Formula, Case, Functional, Remark, Result
a-SiO2 at a surface coverage of 4.1 OH/nm², "reaction O-H* + O-PO(OMe)2* → (O)2PO(OMe)* + MeOH (later ligand exchange; following O-H* + PO(OMe)3 → O-PO(OMe)2* + MeOH; the grafted P is bonded to one O of the surface), in-plane supercell area of 1.45 nm²", r²SCAN+rVV10, one patch of a glass that a learned potential made, "H-O distance at the transition state (a bond that the reaction forms, shorter of two) 1.27 Å; H-O distance at the transition state (a bond that the reaction forms, longer of two) 1.34 Å; saddle-point distance R(P···O) of the bond formed in the reaction 1.91 Å; transition-state O-H bond length, shorter of the two bonds broken 1.10 Å; transition-state O-H bond length, longer of the two bonds broken 1.16 Å; saddle-point distance R(P···O) of the bond broken in the reaction 1.76 Å"
"hydroxylated monoclinic ZrO2(-111), with 4.5 bridging OH per nm²", "reaction O-Zr(OMe)3* + H2O → O-Zr(OH)(OMe)2* + MeOH (co-reactant's ligand exchange; following O-H* + Zr(OMe)4 → O-Zr(OMe)3* + MeOH; the grafted Zr is bonded to two O of the surface), 1.33 nm² cell", r²SCAN+rVV10, -, saddle-point distance R(H···O) of the bond formed in the reaction 1.22 Å; saddle-point distance R(Zr···O) of the bond formed in the reaction 2.25 Å; saddle-point distance R(O···H) of the bond broken in the reaction 1.19 Å; saddle-point distance R(Zr···O) of the bond broken in the reaction 2.18 Å; lower bound on the imaginary frequency of the transition state 670 cm-1
"hydroxylated α-Al2O3(0001), with 15.3 bridging OH per nm²", "reaction O-H* + Cu(dmap)2 → O-Cu(dmap)* + Hdmap (first ligand exchange; dmap = 1-dimethylamino-2-propoxo), 1.37 nm² cell", r²SCAN+rVV10, -, "R(H-O) in the transition-state geometry, new bond 1.32 Å; R(Cu-O) in the transition-state geometry, new bond 1.93 Å; transition-state interatomic distance of the O–H bond broken in the reaction 1.12 Å; transition-state interatomic distance of the Cu–O bond broken in the reaction 1.96 Å; transition-state interatomic distance of the Cu–N bond broken in the reaction 2.15 Å; lower bound on the imaginary frequency of the transition state 113 cm-1"